formula; space group; method; result
BaSr2Cu3As3; R32; r²SCAN; "density ρ 5.750 g/cm^3; average nearest-neighbor distance 2.730 angstrom; unit-cell edge length a 7.359 angstrom; lattice parameter c 13.45 angstrom; average distance from Sr to its 12 nearest neighbors 3.320 angstrom; average distance from Ba to its 12 nearest neighbors 3.329 angstrom"
Co8Al3Si5; P1, no. 1; r²SCAN; "density ρ 6.478 g/cm^3; average nearest-neighbor distance 2.294 angstrom; unit-cell edge length a 6.243 angstrom; b lattice parameter 6.292 angstrom; lattice parameter c 6.329 angstrom; average distance from Si to its 13 nearest neighbors 2.559 angstrom"